{"compound": "IGZO (InGaZnO₄)", "space_group": "P2/m", "system": "Fᵢ–Hᵢ pair, Ga and Zn ordered in rows, charge 0, C1 symmetry, atom: the defect's F, with 1 Ga, 1 H, 2 Zn and 3 O as neighbours", "method": "r2SCAN", "Einstein frequency along the stiffest axis (all other atoms fixed) [cm^-1]": 548, "Einstein-oscillator wavenumber ν̃_E for one atom vibrating along its second-stiffest axis in an otherwise rigid lattice [cm^-1]": 482, "lowest vibrational wavenumber from the single-atom partial Hessian (all other atoms frozen) [cm^-1]": 132}
{"compound": "OH-terminated amorphous SiO₂ (4.1 OH nm⁻²)", "system": "reaction O-H* + Ru(C6H6)(chd) → O-Ru(C6H6)(chd·H)* (Ru(C6H6)(chd) = (benzene)(1,3-cyclohexadiene)ruthenium) at a full inhibitor layer of bis(dimethylamino)dimethylsilane (bound by SiMe2(NMe2)2 + H* → SiC4H12N* + C2H7N; 2.1 per nm²), less one molecule per cell,, at a gas pressure of 10 Pa, in a 1.45 nm² simulation cell", "method": "transition-state theory on ωB97M-V//r2SCAN+rVV10", "remark": "not checked against measurements; from a constrained structure, not a true saddle; one patch of a glass that a learned potential made; the reference layer relaxed to a lower form; the slab has a lower form; with estimated vibrations", "kB T² d ln k/dT for the reaction from the adsorbed state at 250 °C [eV]": 2.01, "log10 k_fwd (k_fwd in s⁻¹, adsorbed reactant) at 250 °C": -6.8, "log10 of the rate constant of the reverse reaction in s⁻¹ at 250 °C": -1.3, "base-10 logarithm of the per-site forward rate in s⁻¹ at 250 °C, assuming no reverse reaction": -12.6}